We ran r2SCAN+rVV10 on Ba2SrSnN (space group P4/mmm) and found that its average partial charge on barium by Bader partitioning is 1.18 e, its average partial charge on strontium by Bader partitioning is 1.36 e, its average partial charge on tin by Bader partitioning is -1.95 e and its average partial charge on nitrogen by Bader partitioning is -1.78 e.
We ran r²SCAN on Rb7NaGe8 (space group Pa-3) and found that its average partial charge on rubidium by Bader partitioning is 0.74 e, its average partial charge on sodium by Bader partitioning is 0.78 e and its average partial charge on germanium by Bader partitioning is -0.75 e.
When C7H6AgNO2 (space group Pna21) is calculated with r2SCAN+rVV10, the average partial charge on silver by Bader partitioning is 0.59 e, the average partial charge on carbon by Bader partitioning is 0.27 e, the average partial charge on oxygen by Bader partitioning is -1.25 e, the average partial charge on nitrogen by Bader partitioning is -1.20 e and the average partial charge on hydrogen by Bader partitioning is 0.20 e.
We ran r²SCAN on Zr4NbPd3 (space group P4/mmm) and found that its average partial charge on zirconium by Bader partitioning is 1.26 e, its average partial charge on niobium by Bader partitioning is -0.66 e and its average partial charge on palladium by Bader partitioning is -1.47 e.
When Li6Ac2O5(O2) (space group P-1) is calculated with r²SCAN, the average partial charge on lithium by Bader partitioning is 0.88 e, the average partial charge on actinium by Bader partitioning is 2.21 e and the average partial charge on oxygen by Bader partitioning is -1.38 e.
We ran r²SCAN on RbKCrO4 (space group P21/m) and found that its average partial charge on rubidium by Bader partitioning is 0.90 e, its average partial charge on potassium by Bader partitioning is 0.86 e, its average partial charge on chromium by Bader partitioning is 2.15 e and its average partial charge on oxygen by Bader partitioning is -0.98 e.
We ran r²SCAN on Sr3GaAlSi2 (space group Imm2) and found that its average partial charge on strontium by Bader partitioning is 1.33 e, its average partial charge on gallium by Bader partitioning is -1.07 e, its average partial charge on aluminum by Bader partitioning is 0.92 e and its average partial charge on silicon by Bader partitioning is -1.92 e.
We ran r2SCAN+rVV10 on Na2PSe2S (space group C2/m) and found that its average partial charge on sodium by Bader partitioning is 0.86 e, its average partial charge on phosphorus by Bader partitioning is 0.75 e, its average partial charge on selenium by Bader partitioning is -0.74 e and its average partial charge on sulfur by Bader partitioning is -0.98 e.
When MgBeTe2 (space group P-4m2) is calculated with r2SCAN+rVV10, the average partial charge on magnesium by Bader partitioning is 1.60 e, the average partial charge on beryllium by Bader partitioning is 1.55 e and the average partial charge on tellurium by Bader partitioning is -1.57 e.
We ran r²SCAN on La2P3N7 (space group C2/c) and found that its average partial charge on lanthanum by Bader partitioning is 2.08 e, its average partial charge on phosphorus by Bader partitioning is 3.56 e and its average partial charge on nitrogen by Bader partitioning is -2.12 e.
When GaAl2B28 (space group P1) is calculated with r²SCAN, the average partial charge on gallium by Bader partitioning is 0.98 e, the average partial charge on aluminum by Bader partitioning is 2.41 e and the average partial charge on boron by Bader partitioning is -0.21 e.
We ran r²SCAN on PdAu3Zn2 (space group C2/m) and found that its average partial charge on palladium by Bader partitioning is -0.20 e, its average partial charge on gold by Bader partitioning is -0.34 e and its average partial charge on zinc by Bader partitioning is 0.62 e.
We ran r²SCAN on TiTaCo2 (space group P4/mmm) and found that its average partial charge on titanium by Bader partitioning is 1.33 e, its average partial charge on tantalum by Bader partitioning is 0.81 e and its average partial charge on cobalt by Bader partitioning is -1.07 e.
When NaTlCaBr4 (space group Imma) is calculated with r2SCAN+rVV10, the average partial charge on sodium by Bader partitioning is 0.88 e, the average partial charge on thallium by Bader partitioning is 0.69 e, the average partial charge on calcium by Bader partitioning is 1.57 e and the average partial charge on bromine by Bader partitioning is -0.78 e.
We ran r²SCAN on Ba2Au3In (space group Fmmm) and found that its average partial charge on barium by Bader partitioning is 1.32 e, its average partial charge on gold by Bader partitioning is -0.87 e and its average partial charge on indium by Bader partitioning is -0.03 e.
We ran r²SCAN on Y2RuPdC (space group P4/mmm) and found that its average partial charge on yttrium by Bader partitioning is 1.76 e, its average partial charge on ruthenium by Bader partitioning is -0.48 e, its average partial charge on palladium by Bader partitioning is -1.45 e and its average partial charge on carbon by Bader partitioning is -1.58 e.
When La2NiPdZn4 (space group Amm2) is calculated with r²SCAN, the average partial charge on lanthanum by Bader partitioning is 1.37 e, the average partial charge on nickel by Bader partitioning is -0.72 e, the average partial charge on palladium by Bader partitioning is -1.03 e and the average partial charge on zinc by Bader partitioning is -0.25 e.
When Ba2ZnZrTe5 (space group Cmc21) is calculated with r2SCAN+rVV10, the average partial charge on barium by Bader partitioning is 1.40 e, the average partial charge on zinc by Bader partitioning is 0.55 e, the average partial charge on zirconium by Bader partitioning is 1.84 e and the average partial charge on tellurium by Bader partitioning is -1.04 e.
When Mo2Cr4Ge3C3 (space group C2/c) is calculated with r²SCAN, the average partial charge on molybdenum by Bader partitioning is 1.06 e, the average partial charge on chromium by Bader partitioning is 1.05 e, the average partial charge on germanium by Bader partitioning is -0.57 e and the average partial charge on carbon by Bader partitioning is -1.54 e.
We ran r²SCAN on Ag3AlSn (space group P21/m) and found that its average partial charge on silver by Bader partitioning is -0.31 e, its average partial charge on aluminum by Bader partitioning is 0.86 e and its average partial charge on tin by Bader partitioning is 0.07 e.
When BiCdVO5 (space group Pna21) is calculated with r²SCAN, the average partial charge on bismuth by Bader partitioning is 2.00 e, the average partial charge on cadmium by Bader partitioning is 1.39 e, the average partial charge on vanadium by Bader partitioning is 2.26 e and the average partial charge on oxygen by Bader partitioning is -1.13 e.
We ran r²SCAN on Nb2Fe3Sn (space group P63/mmc) and found that its average partial charge on niobium by Bader partitioning is 0.76 e, its average partial charge on iron by Bader partitioning is -0.30 e and its average partial charge on tin by Bader partitioning is -0.62 e.
When Y2Zn3Ga (space group Pmm2) is calculated with r²SCAN, the average partial charge on yttrium by Bader partitioning is 1.63 e, the average partial charge on zinc by Bader partitioning is -0.76 e and the average partial charge on gallium by Bader partitioning is -0.98 e.
We ran r²SCAN on YMg3Pd12 (space group P4/mmm) and found that its average partial charge on yttrium by Bader partitioning is 1.74 e, its average partial charge on magnesium by Bader partitioning is 1.62 e and its average partial charge on palladium by Bader partitioning is -0.55 e.